* Au1 Ba2 Bi5 [#107]: r2SCAN+rVV10 electron occupation of the 6p subshell per bismuth atom 3.6, normalized first moment of the occupied Bi 6p projected density of states about EF -2.34 eV
* Ni1 Pt2 V1 [#59]: r2SCAN elastic stiffness constant C11 431 GPa, elastic stiffness constant C12 154 GPa, elastic stiffness constant C13 203 GPa, elastic stiffness constant C22 496 GPa, elastic stiffness constant C23 164 GPa, elastic stiffness constant C33 398 GPa
* YTa2Fe2 [I4/mmm]: r2SCAN avg. Bader charge (Y) 1.66 e, avg. Bader charge (Ta) 0.49 e, avg. Bader charge (Fe) -1.32 e
* Ce3 Na4 S8 Sn1 [#166]: r2SCAN density of states at the Fermi level 0.98 per eV per atom
* Ag5 Sr5 Zn2 [#12]: r2SCAN reflectance (λ = 450 nm) 63 %, reflectance (λ = 550 nm) 66 %, reflectance (λ = 633 nm) 67 %, reflectance (λ = 650 nm) 67 %
* Co4 Fe3 [#166]: r2SCAN wavelength of the dip in R(λ) 620 nm, R_min at the reflectivity dip 49 %
* CaPb4S5 [Immm]: r2SCAN+rVV10 density-of-states mass of conduction electrons 0.52 m0, effective density of states at the conduction band edge at 300 K 9.4e+18 cm^-3, CB1–CB2 separation 0.38 eV, hole effective mass mp* 0.25 m0, hole density-of-states effective mass 0.39 m0, Nv at 300 K 6.2e+18 cm^-3
* Co1 Mg1 Ni4 O8 [#2]: r2SCAN+U elastic stiffness constant C44 74.9 GPa, elastic stiffness constant C55 86.7 GPa, elastic stiffness constant C66 86.7 GPa, elastic stiffness constant C14 8.6 GPa, elastic stiffness constant C15 -0.4 GPa, elastic stiffness constant C16 -0.9 GPa
* CdCl2·2H2O [C2/m]: r2SCAN+rVV10 ΔHf -1.2 eV atom⁻¹
* Ca2 Ge1 N4 Sn1 [#31]: r2SCAN volume per atom 15 Å³ per atom
* Ca2BiZnO5 [Cmc21]: r2SCAN Zn NQCC (absolute value) 9.39 MHz, highest nuclear quadrupole resonance frequency of zinc 2.65 MHz
* Cu2Au5Ga [I4/mmm]: r2SCAN electron occupation of the 3d subshell per copper atom 9.8, normalized first moment of the occupied Cu 3d projected density of states about EF -2.49 eV, electron occupation of the 5d subshell per gold atom 9.7, normalized first moment of the occupied Au 5d projected density of states about EF -4.78 eV, electron occupation of the 4s subshell per gallium atom 1.5, normalized first moment of the occupied Ga 4s projected density of states about EF -6.60 eV